Computed values

crystal	space group	method	result
BaAg2SnSe2S2	#5	r²SCAN+rVV10	bulk modulus B 40 GPa
ScAlSi	#189	r²SCAN	interband ε_2 at 0.5 eV 49; interband ε_2 at 0.75 eV 52; interband ε_2 at 1 eV 42; interband ε_2 at 1.25 eV 33; interband ε_2 at 1.5 eV 32; interband ε_2 at 2 eV 28
Rb3NpSb3Se8	#166	r²SCAN+rVV10	average electron effective mass 7.70 m0
Co3Ni2Ir2	#12	r²SCAN	product of resistivity and electron mean free path along the least favourable axis 12.0 ×10⁻¹⁶ Ω m²; transport spin polarisation 21 %